Simulation summary

β-Si3N4(0001) with a mixed termination of 6.0 NH2 nm⁻² and 6.0 NH nm⁻², etch step (*N)2GeF2 + HF(g) + H2O(g) → (*N)GeF3···*NH + H2O(g) (HF adding across the Ge-N back bond, with H2O as the proton's relay; once the site has reacted with 1 HF; Ge in place of the reacting Si atom; the site also has a dative bond to *NH2), cell area 1.50 nm² by rev-vdW-DF2//r2SCAN+rVV10 (remark: not checked against measurements) -> energy of co-adsorption of both molecules prior to reaction (exothermic negative) -1.50 eV
monoclinic HfO2(-111) hydroxylated to 2.3 terminal OH/nm² and 2.3 bridging OH/nm², reaction O-H* + Si3H8 → O-SiH2(SiH3)* + SiH4 (first ligand exchange), cell area 1.31 nm² by HSE06-D3(BJ)//r2SCAN+rVV10 -> position of the reacted slab's lowest empty electronic state relative to E_vac after release of any product gas -1.67 eV
single Cl-for-O substitution in a low-density model of amorphous InGaZnO4 at 4.75 g/cm³, EF = EC, relative to ½Cl2 and ½O2, O site bonded in the pristine host to Zn at 1.95, 2.00 and 2.05 Å and In at 2.06 Å by DD-PBE0 (remark: a learned potential made the glass; not checked against measurements; one site in one model; includes a lasting rearrangement of the glass) -> formation energy in charge state +1 1.78 eV
elementary step BH2OC(CF3)(CHC(CF3)(O))* → BH2* + hfac* over Rh(100), hfac: hexafluoroacetylacetonate by harmonic transition-state theory on optB88-vdW//rev-vdW-DF2 (remark: the same calculation in rev-vdW-DF2 missed its lab check on barriers) -> log10 of the reverse rate constant in s⁻¹ at 300 °C, per site at unit coverages 2.8, log10 of the reaction probability per gas-surface collision at 300 °C 0.0
In-Ga-Zn oxide (amorphous, 2:1:2 metal atomic ratio), O atom (bonded to 1 In, 1 Ga and 2 Zn; 2.95 Å from the defect) at an O vacancy holding two H (charge 0; as two H on metals; the missing O was bonded to 3 In and 1 Zn; nearest metals In at 2.0 Å, Zn at 2.1 Å, In at 2.2 Å, In at 2.3 Å and Zn at 3.6 Å) by HSE06 on r2SCAN geometries (remark: such values missed their lab check; a learned potential made the glass) -> ¹⁷O quadrupolar coupling constant C_Q -2.68 MHz
HfZrO4 (Pc), W on Hf's site next to a vacancy of Zr, polar orthorhombic phase, Hf and Zr in alternate (001) planes, charge -1, spin 1/2, about C1 symmetry, nucleus: Zr with 7 O at 2.04 to 2.31 Å, 3.22 Å from the atom with the most spin by r2SCAN on HSE06 geometries (remark: this charge is never the stable one; the isotropic part lacks core polarization; in a test radical the isotropic part was over 25% off the all-electron value) -> ⁹¹Zr anisotropic hyperfine coupling constant b (A∥ = a + 2b) -0.16 MHz
OOH on Mo(110) with 2.9 preadsorbed (CH3)3CN per nm², supercell area of 1.75 nm² by r2SCAN+rVV10//rev-vdW-DF2 (remark: the same calculation in rev-vdW-DF2 missed its lab check on clean surfaces; an adsorbed state may be short-lived; only a state on top of the layer, and a chemisorbed one may have been missed) -> formation energy referenced to gas-phase H2O and H2 4.84 eV
C-type yttria, H-vacancy pair (H_i–v_O), charge +1, C1 symmetry, atom: the defect's H, with 4 Y and 4 O as neighbours by r2SCAN (remark: the H fills the vacancy) -> on-site force constant along the stiffest axis (all other atoms fixed) 4.36 eV/Å², on-site force constant along the intermediate principal axis (all other atoms fixed) 2.70 eV/Å², minimum principal value of the onsite force-constant tensor Φii (all other atoms clamped) 2.61 eV/Å², H − D isotopic difference in harmonic zero-point vibrational energy (ZPVE) 50 meV